Sc(OH)F(H2O)–OSc(OH)2(H2O) molecule in water, prior to attack on the bond marked by the dash; B3LYP-D4/C-PCM; Sc–O distance to the leaving group: 2.064 Å